Task: estimate the r2SCAN shifted to the HSE06 gap result for Mg$_2$Na$_3$NpO$_6$ (No. 12).
Answer: refractive index extrapolated to infinite wavelength 1.79, electronic contribution to the dielectric constant 3.21, 589 nm refractive index 1.82, optical birefringence (λ → ∞) 0.072, 589 nm birefringence 0.079 and Abbe coefficient 38

Task: estimate the r2SCAN shifted to the HSE06 gap result for CsF$_3$ (No. 166).
Answer: refractive index extrapolated to infinite wavelength 1.81, electronic contribution to the dielectric constant 3.26, 589 nm refractive index 1.90, optical birefringence (λ → ∞) 0.978, 589 nm birefringence 1.175 and direct optical absorption onset E$_{onset}$ at 1 μm⁻¹ 4.23 eV

Task: estimate the r2SCAN+rVV10 shifted to the HSE06 gap result for Cs$_4$F$_2$O (No. 55).
Answer: refractive index extrapolated to infinite wavelength 1.73, electronic contribution to the dielectric constant 2.99, 589 nm refractive index 1.77, optical birefringence (λ → ∞) 0.015, 589 nm birefringence 0.016 and Abbe coefficient 20

Q: What does r2SCAN+rVV10 shifted to the HSE06 gap give for KS$_3$Sn (No. 2)?
A: The refractive index extrapolated to infinite wavelength is 2.29, the electronic contribution to the dielectric constant is 5.24, the 589 nm refractive index is 2.45, the optical birefringence (λ → ∞) is 0.316, the 589 nm birefringence is 0.441 and the direct optical absorption onset E$_{onset}$ at 1 μm⁻¹ is 2.51 eV.